Simulation summary

Crystal & Symmetry & System & Theory & Remark & Formation energy [eV] \\
\hline
monoclinic Co₂Ni₂GeSi₃ & No. 6 & neutral missing Si atom (next to 4 Co, 2 Ni and 2 Si), 32-site supercell, all Δμ = 0 relative to the elemental phases & GGA-PBEsol & - & 3.5 \\
cubic TiPdNiAl & No. 216 & neutral Ti antisite on the Ni site, 32-site supercell, all Δμ = 0 relative to the elemental phases & PET-OMat-S (machine-learned potential) & - & 0.9 \\
monoclinic Y₂Sc₂In₃N₇ & No. 12 & neutral missing Y atom, 42-site supercell, all Δμ = 0 relative to the elemental phases & WC & doubtful: it includes the strain energy of another functional's geometry & 8.6 \\
cubic Ti₃Ga & No. 223 & neutral Ga antisite on the Ti site, 32-atom supercell, Ga-rich conditions & HSE06 hybrid DFT & doubtful: it includes the strain energy of another functional's geometry & -0.6 \\
Cd2HgTe3 & P-4m2 & neutral Te vacancy (site 2 of 3), 24-atom cell, from the pure elements & r2SCAN meta-GGA & - & 1.6 \\
rhombohedral Ti₂CSb & No. 166 & neutral interstitial O atom, 28-site supercell, all Δμ = 0 relative to the elemental phases & r2SCAN+rVV10 & - & -2.4 \\
orthorhombic In₅N₂PAs₂ & No. 44 & neutral missing In atom (next to 2 As and 2 P), 30-site supercell, all Δμ = 0 relative to the elemental phases & r2SCAN+D3(BJ) & - & 3.5 \\
rhombohedral Ba₈Pd₃Cu & No. 166 & neutral missing Ba atom (next to 3 Pd), 24-site supercell, all Δμ = 0 relative to the elemental phases & r2SCAN+D3(BJ)-ATM+SOC & doubtful: it includes the strain energy of another functional's geometry & 2.2 \\
trigonal Zn₄SSe₃ & No. 156 & neutral missing Se atom (site 3 of 3), 32-site supercell, all Δμ = 0 relative to the elemental phases & r2SCAN+D3(BJ) & - & 4.0 \\
Y5Hf3N8 & R-3m & neutral N vacancy (next to 3 Hf and 3 Y), 32-atom cell, from the pure elements & r2SCAN meta-GGA & - & 4.6 \\
trigonal NbVC & No. 156 & neutral missing Nb atom (site 1 of 3), 36-site supercell, all Δμ = 0 relative to the elemental phases & HSE06 hybrid DFT & doubtful: it includes the strain energy of another functional's geometry & 5.2 \\
Mn3Si2Te6 & P-31c & neutral Te vacancy, 44-atom cell, from the pure elements & HSE06 hybrid DFT & not the ground state; doubtful: it includes the strain energy of another functional's geometry & 1.9 \\
tetragonal Ta₃Si₂ & No. 127 & neutral missing Si atom, 30-atom supercell, Si-rich conditions & SCAN+rVV10 & doubtful: it includes the strain energy of another functional's geometry & 1.9 \\
tetragonal In₅NP₄ & No. 82 & neutral In antisite on the P site, 30-site supercell, all Δμ = 0 relative to the elemental phases & N12 & doubtful: it includes the strain energy of another functional's geometry & 2.8 \\
orthorhombic ScBiFe₂O₆ & No. 38 & neutral missing O atom (next to 1 Fe), 30-site supercell, all Δμ = 0 relative to the elemental phases & r2SCAN meta-GGA & not the ground state & 3.7 \\
monoclinic In₇AlP₇As & No. 6 & neutral missing In atom (site 4 of 7), 32-site supercell, all Δμ = 0 relative to the elemental phases & GGA-PBEsol & doubtful & 4.0 \\
orthorhombic NbWMo₂Se₈ & No. 44 & neutral missing Se atom (site 3 of 4), 24-site supercell, all Δμ = 0 relative to the elemental phases & HSE06 hybrid DFT & doubtful: it includes the strain energy of another functional's geometry & 3.3 \\
tetragonal MnFeSi₂ & No. 123 & neutral Si antisite on the Fe site, 32-site supercell, all Δμ = 0 relative to the elemental phases & HSE06 hybrid DFT & doubtful: it includes the strain energy of another functional's geometry & 0.5 \\
hexagonal YPd₆Ga₄ & No. 187 & neutral Y antisite on the Pd site (4-fold site), 33-site supercell, all Δμ = 0 relative to the elemental phases & optB88-vdW & doubtful: it includes the strain energy of another functional's geometry & 1.7 \\
monoclinic HfSn₂GeO₈ & No. 8 & neutral Hf interstitial, 36-site supercell, all Δμ = 0 relative to the elemental phases & GGA-PBEsol & - & -4.4 \\
hexagonal Sc₅Sn₃ & No. 193 & neutral interstitial H atom, 32-atom supercell, Sn-rich conditions & HSE06 hybrid DFT & doubtful: it includes the strain energy of another functional's geometry & -0.7 \\
YHf2Ni9 & C2/m & neutral Ni vacancy (site 2 of 3), 36-atom cell, from the pure elements & GGA-PBEsol & - & 1.2 \\
cubic ThS₂ & No. 225 & neutral Th interstitial, 48-atom supercell, S-rich conditions & MACE-MPA-0+D3(BJ) (machine-learned potential) & - & 6.2 \\
tetragonal TaPt₆Ga & No. 123 & neutral Ta antisite on the Ga site, 32-site supercell, all Δμ = 0 relative to the elemental phases & r2SCAN+SOC & doubtful: it includes the strain energy of another functional's geometry & 0.0 \\
Sc4Ag2ZnAl & R-3m & neutral Ag-on-Al antisite, 32-atom cell, from the pure elements & HSE06 hybrid DFT & doubtful: it includes the strain energy of another functional's geometry & 0.4 \\
tetragonal TiMo₂Al₂ & No. 127 & neutral interstitial B atom, 30-site supercell, all Δμ = 0 relative to the elemental phases & AM05 & doubtful: it includes the strain energy of another functional's geometry & -0.1 \\
orthorhombic KAgO₂ & No. 47 & neutral missing O atom, 32-site supercell, all Δμ = 0 relative to the elemental phases & r2SCAN meta-GGA & - & 1.6 \\
monoclinic In₄Ga₃AlAs₈ & No. 6 & neutral missing In atom (site 3 of 4), 32-site supercell, all Δμ = 0 relative to the elemental phases & PET-OMat-S (machine-learned potential) & - & 3.1 \\
monoclinic Zn₃Al₂Sn₃N₈ & No. 6 & neutral Zn interstitial, 32-site supercell, all Δμ = 0 relative to the elemental phases & GGA-PBEsol & - & 0.7 \\
triclinic AuAsTe & No. 2 & neutral As interstitial, 30-site supercell, all Δμ = 0 relative to the elemental phases & BEEF-vdW & doubtful: it includes the strain energy of another functional's geometry & 1.7 \\
tetragonal Cd₅S₄Se & No. 82 & neutral missing S atom, 30-site supercell, all Δμ = 0 relative to the elemental phases & GGA-PBEsol & - & 2.7 \\
TaNbPt14 & P4/mmm & neutral Ta-on-Pt antisite (site 4 of 5), 32-atom cell, from the pure elements & r2SCAN meta-GGA & - & -0.5 \\